- WMoS2Se2 [P-3m1], Fe_W, 1 in 6: r2SCAN+D3(BJ) (remark: doubtful: the moment doesn't fit the electron count, so bands are partly filled on this k-mesh) net spin magnetic moment per cell 2.125 μB, largest single-site spin moment (m_max) 2.862 μB
- Bi2Se3, Cl substituting for Se (6-fold site) in a sheet, under +1% of biaxial strain in its plane, 8.33% Cl: HSE (remark: doubtful) net spin magnetic moment per cell 0.500 μB, largest single-site spin moment (m_max) 0.044 μB
- silicon dioxide [P1], Sb_Si (site 3 of 4), 1 in 8: LDA net spin magnetic moment per cell 1 μB, largest single-site spin moment (m_max) 0.201 μB
- silicon carbide [I-4m2], B_C, under +0.5% of biaxial strain in the (001) plane, 6.25% B: GGA-PBE (remark: doubtful) net spin magnetic moment per cell 0.327 μB, largest single-site spin moment (m_max) 0.019 μB